Substitutional Cr on the Ga site at the As core of the Lomer edge dislocation in cubic GaAs (gallium arsenide) [F-43m, cubic] (Burgers vector 1/2⟨110⟩, line along ⟨110⟩, glide plane (001), core structure: 5/7 ring, one defect per 16.0 Å of line) was studied in r2SCAN meta-GGA (remark: the crystal between the cell's cores is strongly sheared), where its dNN(Cr) at the dislocation core, q = -1 equals 2.54 angstrom, its Löwdin Q(Cr), core site, charge state -1 equals 0.87 e, its Hirshfeld magnetic moment of Cr at the dislocation core in charge state -1 equals 3.82 μ_B, its lowest-energy site to core center distance (q = -1) equals 3.2 angstrom and its ΔV/V (Voronoi) of its most favorable site in the clean core (q = -1) equals 18.9 %.